First-principles data

r²SCAN run on Sr2HfGeO6 (space group Fm-3m), (100) surface finished: surface energy per unit area = 1.30 J/m^2
r2SCAN+rVV10 run on monoclinic Bi2HgS4 (space group #12) finished: ΔEf = -0.35 eV atom⁻¹
r2SCAN+U run on cubic CaMoO4 (space group #230) finished: ΔEf = -2.51 eV atom⁻¹ [measured: CaMoO4 (I41/a): formation enthalpy = -2.671 eV/atom (298 K)]
r²SCAN run on tetragonal TiV4MnRu2 (space group #123), (113) surface finished: work function Φ = 3.72 eV
r²SCAN run on Sc2CuAu (space group Fm-3m), (110) surface finished: work function Φ = 3.66 eV
HSE run on rhombohedral BiSc3(BO3)4 (space group #146) finished: calculated minimum vertical gap between the valence and conduction bands = 5.44 eV, bandgap calculated with spin–orbit coupling (SOC) = 4.36 eV
r2SCAN+rVV10 run on tetragonal LiInTe (space group #129), (101) surface finished: surface energy per unit area = 0.32 J/m^2
HSE run on hexagonal perovskite BaNiO3 finished: calculated bandgap energy = 3.26 eV
r²SCAN run on CdZnSi2P4 (space group I-4) finished: hydrogenic donor ionization energy ED = 47.8 meV, effective Bohr radius of a hydrogenic donor = 12.6 Å, static dielectric constant for point-charge screening = 11.8
r²SCAN run on tetragonal PrSi2 (space group #141) (remark: 4f moments left out) finished: total magnetic moment per atom = 0.00 μB per atom
r2SCAN+rVV10 run on Na2Si7As6 (space group C2/m) finished: bulk modulus K = 37 GPa
HSE run on 2H-MoS2 (space group #194) finished: calculated minimum vertical gap between the valence and conduction bands = 2.11 eV, bandgap calculated with spin–orbit coupling (SOC) = 1.41 eV
r2SCANh run on Ag2CdGeS4 (space group Pna21) finished: total magnetic moment per atom = 0.00 μB per atom
vdW-DF-cx run on hexagonal NbSe2 (space group #194) finished: calculated density = 6.63 g/cc, ΔE vs. competing phases = -30 meV/atom, density of states at the Fermi level = 0.90 per eV per atom [measured: density = 6.3 g/cm³]
r²SCAN run on SrGa2Si2O8 (space group P21/c) finished: bulk modulus K = 77 GPa
r²SCAN run on tetragonal Ce4NiSb4 (space group #121) finished: calculated density = 6.70 g/cc, ΔE vs. competing phases = 19 meV/atom, cohesive energy per atom = 4.65 eV atom⁻¹, density of states at the Fermi level = 0.49 per eV per atom